1. GaNiPdBa (R3m): r2SCAN+rVV10 enthalpy of formation -0.5 eV per atom
2. Zr4CO (P2/m): DFT (r2SCAN) enthalpy of formation -1.3 eV per atom
3. Al2Cu2Zn2ZrHf (P-4m2): r2SCAN+SOC enthalpy of formation -0.3 eV per atom
4. GaCuAg2F6 (C2/m): PET-MAD-S 1.6 (machine-learned potential) enthalpy of formation -1.9 eV per atom